Sn₆Cu₅Au (C2/m, #12), +1.5% uniaxial strain along [100] | DFT-PBEsol | longest distance from Au to its first shell of neighbours 2.815 Å | mean transverse strain -0.542 %
AuLiI₄ (P2₁/c, #14), +1.5% biaxial strain in the (001) plane | PBE+D3(BJ) | longest distance from Au to its first shell of neighbours 2.693 Å | strain normal to the (001) plane -1.362 %
Sn₄Cu₃Au (P2/m, #10), -1.5% uniaxial strain along [100] | DFT-PBEsol | longest distance from Au to its first shell of neighbours 2.811 Å | mean transverse strain 0.411 %
Sn₈AuSb (C222, #21) | DFT-r2SCAN | longest distance from Au to its first shell of neighbours 2.932 Å
AgAu₃Pd₂ (C2/m, #12), +1% biaxial strain in the (001) plane | DFT-r2SCAN | longest distance from Au to its first shell of neighbours 2.947 Å | strain normal to the (001) plane -1.018 %
Au2CuSn3 (Cm), -1% biaxial strain in the (010) plane | DFT-r2SCAN | longest distance from Au to its first shell of neighbours 2.956 Å | strain normal to the (010) plane 1.154 %
Sn₈CuAu (C222, #21), +1% uniaxial strain along [100] | DFT-PBEsol | longest distance from Au to its first shell of neighbours 2.906 Å | mean transverse strain -0.366 %
Au3Ag3Sn2 (Amm2), -1.2% biaxial strain in the (001) plane | DFT-PBE | longest distance from Au to its first shell of neighbours 3.079 Å | strain normal to the (001) plane 1.528 %
In₃AuNi₂ (Cmmm, #65), -1% uniaxial strain along [010] | DFT-PBE | longest distance from Au to its first shell of neighbours 2.874 Å | mean transverse strain 0.318 %
AuK₂As (Cmcm, #63), -2% biaxial strain in the (001) plane | DFT-PBEsol | longest distance from Au to its first shell of neighbours 2.487 Å | strain normal to the (001) plane 1.937 %
BiSnCuAu (P2/m, #10), +0.8% uniaxial strain along [010] | DFT-PBE | longest distance from Au to its first shell of neighbours 2.966 Å
AuNi₃ (Imm2, #44) | DFT-PBEsol | longest distance from Au to its first shell of neighbours 2.667 Å
Sn₂CuAu (Pnnm, #58), +1% uniaxial strain along [001] | DFT-PBE | longest distance from Au to its first shell of neighbours 2.873 Å | mean transverse strain -0.358 %
AlAuMn₂ (Pmmm, #47), +1.5% biaxial strain in the (001) plane | DFT-PBEsol | longest distance from Au to its first shell of neighbours 2.844 Å | strain normal to the (001) plane -0.993 %
AgAuPt₂ (P2/m, #10), +1.5% biaxial strain in the (001) plane | DFT-PBEsol | longest distance from Au to its first shell of neighbours 2.831 Å | strain normal to the (001) plane -1.455 %
Sn₈AuPd (C222, #21), +0.8% uniaxial strain along [010] | DFT-PBEsol | longest distance from Au to its first shell of neighbours 2.892 Å | mean transverse strain -0.263 %